Simulation summary

Task: estimate the HISS result for O_i near the SiO2/4H-SiC(11-20) interface (7.4 Å from interface 2 inside 4H-SiC, 1 C + 1 Si bonds in charge state 0, 4 Si bonds in charge state -2) (remark: one site in one model; the same calculation in HSE06 missed its lab check).
Answer: (0/-2) charge transition level above the VBM of 4H-SiC 3.00 eV